First-principles data

When CaSmAlO₄ (space group No. 107) is calculated with r2SCAN, the density is 5.81 g/cm3 and the signed distance to the hull of all other phases (positive above) is 7 meV/atom.

We ran r2SCAN on LuTc₄P₂ (space group No. 65) and found that its density is 9.80 g/cm3, its signed distance to the hull of all other phases (positive above) is 17 meV/atom, its atomization energy per atom is 5.92 eV atom⁻¹ and its N(EF) is 0.35 per eV per atom.

We ran optB86b-vdW on Ge₂Sb₂Se₃S₂ (space group No. 164) and found that its density is 5.30 g/cm3 and its signed distance to the hull of all other phases (positive above) is 42 meV/atom.

We ran r2SCAN on SrAu₂Al₂ (space group No. 139) and found that its density is 8.29 g/cm3, its signed distance to the hull of all other phases (positive above) is -16 meV/atom, its atomization energy per atom is 3.85 eV atom⁻¹ and its N(EF) is 0.47 per eV per atom.

We ran r2SCAN+D4 on YCuTe₂ (space group No. 11) and found that its density is 6.13 g/cm3.

When ThB6 (space group Pm-3m) is calculated with r2SCAN, the density is 7.11 g/cm3, the signed distance to the hull of all other phases (positive above) is -31 meV/atom, the atomization energy per atom is 6.68 eV atom⁻¹ and the N(EF) is 0.20 per eV per atom. Measurements on it find a density of 7.12 g/cm³ (CaB6 type, X-ray density) and a cohesive energy of 6.26 eV per atom (cubic, atomization energy from thermochemical data at 298 K).

We ran r2SCAN on Ba₅In₅Bi (space group No. 187) and found that its density is 6.06 g/cm3, its signed distance to the hull of all other phases (positive above) is 36 meV/atom, its atomization energy per atom is 2.94 eV atom⁻¹ and its N(EF) is 0.23 per eV per atom.

When Tl₃MoO₃F₃ (space group No. 146) is calculated with r2SCAN, the density is 7.35 g/cm3, the signed distance to the hull of all other phases (positive above) is -7 meV/atom and the atomization energy per atom is 4.31 eV atom⁻¹.